First-principles data

crystal; functional; hole barrier from the first layer into the second [eV]; computed second layer's gap [eV]
In0.5625Al0.125Ga0.3125As0.75Sb0.25/InAs heterostructure, coherently strained to (110)-oriented InAs; HSE06 + spin-orbit coupling; 0.204; 0.300